Computed values

Formula & Method & Remark & Computed Tauc-plot optical bandgap [eV] & Refractive index (633 nm) \\
\hline
amorphous 37.9Al$_2$O$_3$-46.9ZrO$_2$-15.2SiO$_2$ (mol%) & r2SCAN with HSE06's shift & a learned potential made the glass & 5.62 & 1.853 \\